DFT results

3C-SiC (F-43m), Ir on C's site, charge +1 by PBEsol (partly with r²SCAN force constants) + T-matrix (remark: not checked against measurements; the defect's scattering is probably a little low; a weak resonance can come from the cell's size; from a small supercell, whose images affect the defect strongly) => resonant phonon-scattering frequency 2.6 THz
zinc-blende aluminum arsenide (F-43m), Cl-on-As substitution, q = +2 by PBEsol (partly with r²SCAN force constants) + T-matrix (remark: not checked against measurements; the defect's scattering is probably a little low; a weak resonance can come from the cell's size; rough, as an atom is too loosely held to be harmonic) => resonant phonon-scattering frequency 0.52 THz
carbon (Fd-3m), interstitial Fe atom, q = -2 by PBEsol (partly with r²SCAN force constants) + T-matrix (remark: not checked against measurements; from a small supercell, whose images affect the defect strongly) => resonant phonon-scattering frequency 7.9 THz
boron nitride (F-43m), interstitial Zn atom, q = +2 by PBEsol (partly with r²SCAN force constants) + T-matrix (remark: not checked against measurements; the defect's scattering is probably a little low; a weak resonance can come from the cell's size; from a small supercell, whose images affect the defect strongly) => resonant phonon-scattering frequency 4.7 THz
magnesium oxide (Fm-3m), Pb-on-Mg substitution, electrically neutral by PBEsol (partly with r²SCAN force constants) + T-matrix (remark: not checked against measurements) => resonant phonon-scattering frequency 2.8 THz
diamond cubic silicon, interstitial N atom, q = +1 by HSE06 (partly with r²SCAN force constants) + T-matrix (remark: not checked against measurements; from a small supercell, whose images affect the defect strongly) => resonant phonon-scattering frequency 2.4 THz
zinc-blende BP (F-43m), Ru on B's site, charge +1 by HSE06 (partly with r²SCAN force constants) + T-matrix (remark: not checked against measurements; from a small supercell, whose images affect the defect strongly) => resonant phonon-scattering frequency 3.8 THz
wurtzite aluminum nitride, Se-on-N substitution, q = -1 by r²SCAN + T-matrix (remark: not checked against measurements; the defect's scattering is probably a little low; a weak resonance can come from the cell's size) => resonant phonon-scattering frequency 4.3 THz
β-gallium(III) oxide, W-on-Ga substitution, q = +3 defect at the Ga(oct) position by r²SCAN + T-matrix (remark: not checked against measurements; the defect's scattering is probably a little low; a weak resonance can come from the cell's size; the change in the bonds probably reaches beyond the atoms calculated) => resonant phonon-scattering frequency 1.6 THz
indium gallium zinc oxide (R3m), Zr-on-In substitution, ordered approximant, net defect charge +1 e by PBEsol (partly with r²SCAN force constants) + T-matrix (remark: not checked against measurements; the defect's scattering is probably a little low; a weak resonance can come from the cell's size; the change in the bonds probably reaches beyond the atoms calculated; the real, disordered material conducts heat much less well) => resonant phonon-scattering frequency 2.5 THz
zinc-blende GaP (F-43m), Y on Ga's site, neutral by HSE06 (partly with r²SCAN force constants) + T-matrix (remark: not checked against measurements; from a small supercell, whose images affect the defect strongly) => resonant phonon-scattering frequency 1.9 THz
β-Si3N4 (P63/m), O on N's site, 2c (on the threefold axis) N site, charge -1 by PBEsol (partly with r²SCAN force constants) + T-matrix (remark: not checked against measurements; the defect's scattering is probably a little low; a weak resonance can come from the cell's size; this method makes the pure crystal's conductivity far too high) => resonant phonon-scattering frequency 5.1 THz
zinc-blende InAs (F-43m), H on As's site, charge +2, H relaxed off the site, like an interstitial beside a vacancy by r²SCAN + T-matrix (remark: not checked against measurements; the defect's scattering is probably a little low; a weak resonance can come from the cell's size; the host's gap nearly or wholly closes in this functional) => resonant phonon-scattering frequency 2.4 THz
B3 aluminum antimonide, Si-on-Sb substitution, q = -1 by HSE06 (partly with r²SCAN force constants) + T-matrix (remark: not checked against measurements; the defect's scattering is probably a little low; a weak resonance can come from the cell's size) => resonant phonon-scattering frequency 3.2 THz
cubic BAs (F-43m), Sn on As's site, charge -1 by PBEsol (partly with r²SCAN force constants) + T-matrix (remark: not checked against measurements) => resonant phonon-scattering frequency 3.7 THz
zinc-blende indium phosphide (F-43m), interstitial Ni atom, electrically neutral by HSE06 (partly with r²SCAN force constants) + T-matrix (remark: not checked against measurements; rough, as an atom is too loosely held to be harmonic) => resonant phonon-scattering frequency 1.3 THz